Calculated properties

We ran ωB97M-V//PBE0-D3(BJ) on the gas-phase reaction CoCp(CO)2 + NH3 → Co(NH2)(CO)2 + CpH (remark: not checked against measurements; unsure, as CCSD(T) disagrees; a ground state's spin is unsure) and found that its ΔH(298 K) of reaction is 171.6 kJ mol⁻¹, its G(products) − G(reactants) at 298 K and 1 bar is 152 kJ mol⁻¹, its G(products) − G(reactants) at 500 K and 1 bar is 138 kJ mol⁻¹ and its G(products) − G(reactants) at 700 K and 1 bar is 124 kJ mol⁻¹.